DFT results

compound, case, theory, remark, result
solid Re(C8H7)(CO)3 (C8H7 has SMILES C1=Cc2ccc[c-]2C1), "molecular crystal, space group P-1, 2 formula units per primitive cell", r2SCAN+rVV10//rev-vdW-DF2, the same calculation in rev-vdW-DF2 missed its lab check on differences between like compounds, vibrationless sublimation energy Δ_subE at 0 K 112.5 kJ mol⁻¹; Δ_subH at 298 K 106.9 kJ mol⁻¹
solid Mn(hfac)2(H2O)2, "molecular crystal, C2/c, Z = 2 (primitive cell), ordered model of the disordered structure", r2SCAN-D4//rev-vdW-DF2, the same calculation in rev-vdW-DF2 missed its lab check on differences between like compounds, vibrationless sublimation energy Δ_subE at 0 K 184.2 kJ mol⁻¹; approximate solid-to-gas enthalpy change at 298 K (static energy change − 2RT) 179.3 kJ mol⁻¹; DFT-D4 dispersion term in the electronic sublimation energy 63.6 kJ mol⁻¹
the sublimation Ga2(C2H6NO)2(Et)4(s) → Ga2(C2H6NO)2(Et)4(g) (C2H6NO has SMILES NCC[O-]), "molecular crystal, space group P21/c, 2 formula units per primitive cell, hypothetical packing copied from the Al analogue", rev-vdW-DF2, this method missed its lab check on differences between like compounds; the molecule's bonding changes as it leaves the crystal; this functional's sublimation energies depend on the pseudopotentials, vibrationless sublimation energy Δ_subE at 0 K 124.5 kJ mol⁻¹; Δ_subH at 298 K 120.3 kJ mol⁻¹; energy cost of breaking up the lattice into free molecules without geometry relaxation 145.9 kJ mol⁻¹; monomer relaxation energy E(optimized) − E(crystal geometry) -21.4 kJ mol⁻¹
solid Fe(C5H6ClO2)3 (C5H6ClO2 has SMILES CC(=O)C(Cl)=C(C)[O-]), "molecular solid, space group: C2/c, formula units per primitive cell: 2", rev-vdW-DF2, this method missed its lab check on differences between like compounds; this functional's sublimation energies depend on the pseudopotentials, vibrationless sublimation energy Δ_subE at 0 K 153.1 kJ mol⁻¹; approximate solid-to-gas enthalpy change at 298 K (static energy change − 2RT) 148.1 kJ mol⁻¹; energy cost of breaking up the lattice into free molecules without geometry relaxation 161.3 kJ mol⁻¹; monomer relaxation energy E(optimized) − E(crystal geometry) -8.2 kJ mol⁻¹